Calculated properties

PbFCl-type YOCl, +1.5% biaxial strain in the (001) plane by PBEsol -> softest optical mode frequency at q = 0 (negative if unstable) 85.16 cm^-1, ⟨ε∞⟩ 4.425, polarization-averaged long-wavelength refractive index 2.104, optical anisotropy Δn (ne − no) -0.065
ordered Hf0.5Zr0.5 in P-6m2, no. 187 by WC (remark: doubtful: it includes the strain energy of another functional's geometry) -> ΔE relative to the CuPt-type structure -56.55 meV per atom
ScN in P63/mmc, no. 194, +1.5% biaxial strain in the (0001) plane, other dimensions held by GW (G0W0 from PBE) -> calculated direct band gap 2.172 eV [experimental value: unstrained ScN (rock-salt, Fm-3m): smallest direct gap 2.1 eV]
LiNbO3-type MgSnO3, -3% uniaxial strain along [0001] by PBEsol -> calculated direct band gap 2.533 eV